| compound | case | method | remark | result |
|---|---|---|---|---|
| O vacancy (V_O) near the interface in Al-doped HfO₂ on SiO₂ on Si(001) | 0.2 Å into the amorphous HfO2 from interface 3, the second interface of SiO2 with HfO2, total charge 0, reaction: the O vacancy + H2 → 2 H on its cations | RPBE + transition-state theory with a kT/h prefactor | one path at one site in one model; may include a change elsewhere in the stack; not checked against measurements | log10 kf (kf in s⁻¹, ZPE-corrected) at 125 °C 8.8; log10 kf (kf in s⁻¹, ZPE-corrected) at 400 °C 10.7; log10 of the backward rate constant in s⁻¹, including ZPE correction, at 125 °C 10.7; log10 of the backward rate constant in s⁻¹, including ZPE correction, at 400 °C 11.8 |
| Si dangling bond (two O neighbors and one Si neighbor) near the interface between SiO₂ and Si₀.₇₅Ge₀.₂₅(110) pseudomorphically strained to Si | 1.4 Å into the amorphous SiO2 from interface 1, total charge 0, reaction: Si-F + H2O → Si-OH + HF | r²SCAN + transition-state theory with a kT/h prefactor | one path at one site in one model; an end point may not be fully relaxed; more than one step, with one saddle converged; the reactants have a lower arrangement; not checked against measurements | log10 kf (kf in s⁻¹, ZPE-corrected) at 125 °C 7.3; log10 kf (kf in s⁻¹, ZPE-corrected) at 400 °C 9.8 |
| normal Hf-O bond in the near-interface region of HfO₂ on In-terminated InP(001) | 3.0 Å into the amorphous HfO2 from interface 1, the upper cation-terminated (001) face of InP against HfO2, total charge 0, reaction: Hf-O + H2 → Hf-H + H-O | RPBE + transition-state theory with a kT/h prefactor | one path at one site in one model; the bonds that change differ from those named; not checked against measurements | log10 kf (kf in s⁻¹, ZPE-corrected) at 125 °C 6.5; log10 kf (kf in s⁻¹, ZPE-corrected) at 400 °C 9.4; log10 of the backward rate constant in s⁻¹, including ZPE correction, at 125 °C 8.8; log10 of the backward rate constant in s⁻¹, including ZPE correction, at 400 °C 10.7 |
| undercoordinated As with two Ga neighbours and one As neighbour near the Al₂O₃/GaAs(001) interface with an As-terminated GaAs | 1.2 Å into the GaAs from interface 1, the upper As-terminated (001) face of GaAs against Al2O3, total charge 0, reaction: As-H → bare As + H in a nearby bond | RPBE + transition-state theory with a kT/h prefactor | one path at one site in one model; not checked against measurements | log10 kf (kf in s⁻¹, ZPE-corrected) at 125 °C 1.5; log10 kf (kf in s⁻¹, ZPE-corrected) at 400 °C 6.4 |
| N dangling bond (back-bonded to two Si) near the nitrided SiO₂/Si(001) interface | 1.9 Å into the amorphous SiO2 from interface 2, total charge +1, reaction: N-H → bare N + H on a nearby anion | HSE06 + transition-state theory with a kT/h prefactor | one path at one site in one model; a carrier stays in the bands, so the reacting atoms have another charge; not checked against measurements | log10 kf (kf in s⁻¹, ZPE-corrected) at 125 °C -25.6; log10 kf (kf in s⁻¹, ZPE-corrected) at 400 °C -9.6; log10 of the backward rate constant in s⁻¹, including ZPE correction, at 125 °C 6.4; log10 of the backward rate constant in s⁻¹, including ZPE correction, at 400 °C 9.3 |
| dangling bond of N3≡Ga• type near the SiO₂ interface with both polar faces of Al₀.₂₅Ga₀.₇₅N | 0.6 Å into the Al0.25Ga0.75N from interface 1, the metal face, (0001), of Al0.25Ga0.75N against SiO2, total charge 0, reaction: Ga-F + H2O → Ga-OH + HF | HSE06 + transition-state theory with a kT/h prefactor | one path at one site in one model; more than one step, with one saddle converged; not checked against measurements | log10 kf (kf in s⁻¹, ZPE-corrected) at 125 °C -1.9; log10 kf (kf in s⁻¹, ZPE-corrected) at 400 °C 4.4 |
| a regular As-As bond near the interface of Al2O3 on As-terminated In0.5Ga0.5As(001) | 1.2 Å into the In0.5Ga0.5As from interface 1, the upper As-terminated (001) face of In0.5Ga0.5As against Al2O3, total charge 0, reaction: among the atoms of As-As + HCl, a step that breaks As-As and As-H and forms As-As and As-H | r²SCAN + transition-state theory with a kT/h prefactor | one path at one site in one model; a more direct path may be much lower; not checked against measurements | log10 kf (kf in s⁻¹, ZPE-corrected) at 125 °C -6.7; log10 kf (kf in s⁻¹, ZPE-corrected) at 400 °C 1.5; log10 of the backward rate constant in s⁻¹, including ZPE correction, at 125 °C -16.5; log10 of the backward rate constant in s⁻¹, including ZPE correction, at 400 °C -4.3 |
| near-interface oxygen vacancy in the a-Al₂O₃/ZnO(112̄0) stack | 5.5 Å into the ZnO from interface 1, total charge +2, reaction: H in the O vacancy + H on a nearby anion → the vacancy + H2 | HSE06 + transition-state theory with a kT/h prefactor | one path at one site in one model; the reactants have a lower arrangement; not checked against measurements | log10 kf (kf in s⁻¹, ZPE-corrected) at 125 °C -1.1; log10 kf (kf in s⁻¹, ZPE-corrected) at 400 °C 4.9 |